Calculated properties

* ordered Mg0.5Zn0.5O (#166): DFT-r2SCAN energy of formation -2.30 eV/atom
* NaCl-type HfC: PET-OMAD-S (machine-learned potential) volume 12.2 Å³/atom